Calculated properties

* Hf4CuGeN2 in P-6m2: GGA-PBEsol bulk modulus 177 GPa